initially clean MgO(100) in which O is replaced by 2 F, 0.7 per square nanometre, recoil ejection of F from the surface, one trajectory with 7.186 eV imparted along the outward normal to the topmost atom, F, held to the surface by 2 F-Mg bonds, 1.41 nm² surface cell at 0 K by r²SCAN molecular dynamics => peak restoring force on F 2.18 eV/Å, vertical distance risen by F at the point of strongest force 0.90 Å, exit angle relative to the surface normal as the fluorine breaks free 1 degrees, lateral translational energy of F upon detachment from the surface 0.00 eV, kinetic energy E_k of the slab as the fluorine atom comes free of the surface 0.48 eV, displacement of the most displaced slab atom as the fluorine atom clears the surface 0.35 Å
HF-modified a-InGaZnO4 (6.0 HF per nm² added to the bare surface), recoil ejection of F from the surface, F kicked along the outward surface normal with 6.129 eV, bonded by 1 F-Zn and 1 F-In bonds, 0.38 Å beneath the topmost atom, 1.16 nm² supercell, T = 0 K, single trajectory by r²SCAN molecular dynamics (remark: the fragment may still share charge with the slab where its flight was stopped; a learned potential made the glass) => peak restoring force on F 2.35 eV/Å, vertical distance risen by F at the point of strongest force 0.80 Å, exit angle relative to the surface normal as the fluorine breaks free 10 degrees, lateral translational energy of F upon detachment from the surface 0.05 eV, kinetic energy E_k of the slab as the fluorine atom comes free of the surface 0.38 eV, displacement of the most displaced slab atom as the fluorine atom clears the surface 0.40 Å